First-principles data

1. AmCdBa2O6 (Fm-3m, cubic): r2SCAN shifted to the HSE06 gap α at 589 nm (direct transitions only) 0.00 per μm, photovoltaic efficiency limit of a 0.5 μm film from direct optical transitions 4.7 %
2. Hg3TeO6 (Ia-3): r2SCAN hull distance 0.0 meV/atom, cohesive energy per atom 2.78 eV per atom, calculated density 8.75 g cm⁻³, spin-orbit-corrected formation energy per atom -0.699 eV per atom
3. PdCaO3 (Pnma, orthorhombic): r2SCAN shifted to the HSE06 gap refractive index na at 589 nm 4.55, refractive index n along [010] at λ = 589 nm 4.39, nc(589 nm) 4.30
4. Rb2GaWF6 (Fm-3m): HSE06 calculated direct band gap 3.47 eV
5. C8H4B2S6 (P2_1/c, monoclinic): r2SCAN+rVV10 energy offset between the first and second valence bands 0.07 eV
6. (H5O2)2(SeO4) (P-421c): r2SCAN+rVV10 conduction-band effective mass 0.68 m_e
7. AgCuHf (P4/nmm, tetragonal): r2SCAN interband contribution to ε2 at 3 eV 11, interband contribution to ε2 at 5 eV 11
8. SnPaCl6 (R-3, rhombohedral): r2SCAN+rVV10 calculated direct band gap 1.12 eV, calculated band gap including spin-orbit coupling 0.89 eV
9. C10H9ClCuN2O5 (C2/m, monoclinic): r2SCAN+rVV10 per-atom electron population of the occupied N(2p) states 3.4, VBM-referenced center of mass of the occupied N 2p partial DOS -5.40 eV, per-atom electron population of the occupied H(1s) states 0.6, VBM-referenced center of mass of the occupied H 1s partial DOS -6.51 eV, per-atom electron population of the occupied Cu(3d) states 9.2, VBM-referenced center of mass of the occupied Cu 3d partial DOS -2.26 eV
10. NiAgLiF4 (Imma, orthorhombic): r2SCAN+U a-axis hole effective mass 17 m_e, hole effective mass along the b axis 21 m_e, hole eff. mass (c direction) 28 m_e
11. Ca3Ta2O8 (I41/a): r2SCAN EFG Vzz (Ta) 21.9 ×10²¹ V/m², asymmetry parameter η of the Ta EFG tensor 0.41, magnitude of the Ta quadrupole coupling constant 1678 MHz, highest nuclear quadrupole resonance frequency of tantalum 353 MHz
12. In5Ag4 (C2/m, monoclinic): r2SCAN width of the photon-energy range with hyperbolic dispersion 0.00 eV, average interband ε₂ between 800 and 2500 nm 63
13. C10H4Cl6N2 (C2/c, monoclinic): r2SCAN+rVV10 hull distance 224 meV/atom, cohesive energy per atom 4.78 eV per atom, calculated density 1.92 g cm⁻³
14. CoMgRbCl5 (C2/c, monoclinic): r2SCAN+U+rVV10 net spin moment 0.00 μB per atom
15. RuNb11 (Immm, orthorhombic): r2SCAN reflectance at 450 nm 58 %, reflectance at 550 nm 61 %, reflectance at 633 nm 62 %, reflectance at 650 nm 62 %
16. Rb2LiCdBr5 (Cmc21): r2SCAN+rVV10 ⟨q_Bader⟩(Rb) 0.84 e, ⟨q_Bader⟩(Li) 0.90 e, ⟨q_Bader⟩(Cd) 1.09 e, ⟨q_Bader⟩(Br) -0.73 e
17. Rh12Mn3Cr (P4/mmm, tetragonal): r2SCAN EFG Vzz (Cr) -0.59 ×10²¹ V/m², asymmetry parameter η of the Cr EFG tensor 0.00, magnitude of the Cr quadrupole coupling constant 2.15 MHz, highest nuclear quadrupole resonance frequency of chromium 1.07 MHz
18. UAg2K2Te4 (C2/m, monoclinic): r2SCAN+rVV10 cell volume per atom 31.5 A^3/atom
19. CoPd12In3 (P4/mmm): r2SCAN cell volume per atom 15.5 A^3/atom
20. In2Ag2Ba (I4/mmm, tetragonal): r2SCAN cell volume per atom 27.0 A^3/atom
21. In2Cu2PdNiHf2 (P-4m2, tetragonal): r2SCAN density of states at the Fermi level 0.36 per eV per atom
22. HgTlCsBr6 (P312, trigonal): r2SCAN+rVV10 shifted to the HSE06 gap n∞ 1.92, high-frequency dielectric constant 3.69, n(589 nm) 2.02, static electronic birefringence 0.022, refractive-index anisotropy at 589 nm 0.039, direct-transition absorption onset at α = 1 × 10⁴ cm⁻¹ 2.81 eV
23. TiCo4Zn (F-43m): r2SCAN logarithmic derivative of the magnetic moment with respect to volume 1.12, bulk modulus 170 GPa
24. Na2Cu2NpS4 (C2/m): r2SCAN saturation magnetisation μ_0M_s 0.19 T